Computed values

gallium(III) phosphide, Vac_{P}-H_{i} pair, charge -1, spin 1/2, about Cs symmetry, nucleus: P with 4 Ga at 2.35 to 2.42 Å, 5.78 Å from the atom with the most spin, mean of 2 alike | PBEsol on HSE06 geometries (remark: the isotropic part lacks core polarization; in a test radical the isotropic part was over 25% off the all-electron value) | isotropic ³¹P hyperfine coupling a: 73.4 MHz | axial ³¹P hyperfine coupling b (A∥ = a + 2b): 10.2 MHz
indium(III) phosphide, point defect In_{P}, charge +2, spin 1, about C3v symmetry, nucleus: P with 4 In at 2.54 to 2.59 Å, 3.99 Å from the atom with the most spin, mean of 3 alike | DD-PBE0 on HSE06 geometries (remark: the ground state is unsure; the isotropic part lacks core polarization) | isotropic ³¹P hyperfine coupling a: 22.5 MHz | axial ³¹P hyperfine coupling b (A∥ = a + 2b): 8.26 MHz